alpha-Sm2S3: theory against experiment

### Density
| source | value | notes |
|---|---|---|
| expt. | 5.69 g/cm³ | α, pycnometry |
| expt. | 5.87 g/cm³ | type A |
| expt. | 5.8 g/cm³ | α, x-ray |
| expt. | 5.84 g/cm³ | orthorhombic |
| DFT-PBE | 5.73 g/cm³ | calculated |
| DFT (r2SCAN) | 5.75 g/cm³ | calculated |